clean Ru(0001) surface, surface Ru atom (bonded to 9 Ru, and to N of the adsorbate; 0.1 Å above the adsorbate-free surface's top heavy atom) beside intact adsorbed SiMe3(NMe2), areal coverage of 0.99 per square nanometer; PBEsol ΔSCF on r2SCAN+rVV10 geometries (remark: its lab check passed, but had no case like this); EB(Ru 3d5/2) (EF = 0, calibrated to one experimental line) 279.79 eV; Ru 3d5/2 binding energy shift relative to the substrate peak -0.20 eV